DFT results

Task: estimate the r2SCAN result for Fe3CoP2 (P21/m).
Answer: volume 11 Å³ per atom